Computed values

Calculations on ScTiPd6 (space group P4/mmm) (-2% biaxial strain in the (001) plane) with DFT-PBEsol (remark: doubtful) yield a DOS within ~0.2 eV of E_F of 0.433 states/eV per atom.
With rev-vdW-DF2, we obtain for Hf3S5Te (space group P3m1) (+2.4% biaxial strain in the (0001) plane) a cell volume per atom of 24 Å³ per atom.
Calculations on GeSb6S10 (space group R-3m) (+3% biaxial strain in the (0001) plane) with r2SCAN+rVV10 yield a lattice parameter a of 3.993 angstrom, a c of 90.28 angstrom, a crystal density of 4.490 g/cm^3, a mean nearest-neighbor separation of 2.721 angstrom, a shortest Ge–X distance (X in the first shell) of 2.742 angstrom and a first-shell Ge bond distance (max.) of 2.742 angstrom.
With r2SCAN+rVV10, we obtain for WOBrCl3 (space group P1, triclinic) a cell volume per atom of 24 Å³ per atom.
Calculations on ordered Sc0.2In0.6Al0.2N (space group R3m, rhombohedral) with SevenNet-0 (machine-learned potential) (remark: without LO-TO splitting) yield a highest-frequency Γ mode without LO–TO splitting of 683 cm-1.
Calculations on TiNb5Si3 (space group R3, rhombohedral) with PET-OMat-S (machine-learned potential) yield a bulk elastic modulus of 143 GPa.
With DFT-PBEsol, we obtain for MgCd3Zn2Te6 (space group P3m1, trigonal) a Θ_D (elastic) of 175.5 K.
Calculations on NiPd2CuSn4 (space group C2/m, monoclinic) (+2.4% [001] uniaxial strain) with DFT-r2SCAN yield a cell volume per atom of 19 Å³ per atom.
Calculations on BeZn3S4 (space group P-43m) with DFT-r2SCAN yield a harmonic mean of the directional hole effective masses of 0.478 m₀.
With DFT-PBEsol, we obtain for TiNbCo2Si4 (space group P-4m2, tetragonal) a cell volume per atom of 13 Å³ per atom.
With AM05, we obtain for Ba2ZnO3 (space group P-3m1) a theoretical band-gap energy of 1.9 eV.
Calculations on Sn4CSi3 (space group Amm2, orthorhombic) with GFN1-xTB (tight binding) (remark: without LO-TO splitting) yield a highest-frequency Γ mode without LO–TO splitting of 518 cm-1.
Calculations on WTiCSi (space group R3m, rhombohedral) with DFT-PBEsol yield a heat of formation of -0.4 eV/atom.
With HSEsol+SOC, we obtain for MgHfPtZn (space group P42/mmc) (+1.2% biaxial strain in the (001) plane) a theoretical band-gap energy of 0.0 eV.
Calculations on rock-salt MgTe (+1% uniaxial deformation along [001], cell otherwise fixed) with DFT-PBEsol yield an absorption edge at α = 10 μm⁻¹ of 2.431 eV, a R at 589 nm of 33.79 %, a 589 nm refractive index of 3.776, an optical extinction coefficient at a wavelength of 589 nm of 0.021, a 193 nm refractive index of 1.135 and an optical extinction coefficient at a wavelength of 193 nm of 2.688.
With DFT-HSE06, we obtain for BaTa2Se2S4 (space group Cm) a theoretical direct band gap of 1.866 eV and a harmonic mean of the directional hole effective masses of 0.531 m₀.
With PET-OMat-S (machine-learned potential), we obtain for K2SnBrI3 (space group I4mm, tetragonal) a lowest optical phonon frequency at Γ (imaginary shown as negative) of -43.68 cm-1.
Calculations on LaNi2In (space group R-3m, rhombohedral) with DFT-PBEsol yield a heat of formation of -0.4 eV/atom.
With GFN1-xTB (tight binding), we obtain for Ga3AlPAs3 (space group Pmm2) a cell volume per atom of 23 Å³ per atom.
With DFT-r2SCAN, we obtain for BaHfNb2O8 (space group P-3m1) a harmonic mean of the directional hole effective masses of 2.856 m₀, a G_H of 24.63 GPa, a VRH-averaged elastic modulus E of 65.71 GPa, a c11 of 120.8 GPa and a c12 of 72.59 GPa.
Calculations on Nb2MoAu2 (space group I4/mmm, tetragonal) with PET-MAD-S 1.6 (machine-learned potential) (remark: without LO-TO splitting) yield a highest-frequency Γ mode without LO–TO splitting of 213 cm-1.
Calculations on Co4LiIn3 (space group P4/mmm, tetragonal) with DFT-r2SCAN yield a magnetic moment per atom of 0.6 μB/atom.
Calculations on Ba2LaCoO6 (space group Fm-3m, cubic) (+2% (001) biaxial strain, out-of-plane dimension fixed) with vdW-DF2 yield a magnetic moment per atom of 0.2 μB/atom.
With DFT-HSE06, we obtain for Ba2ZrSnO6 (space group P4/mmm) (remark: doubtful: it includes the strain energy of another functional's geometry) a heat of formation of -2.9 eV/atom.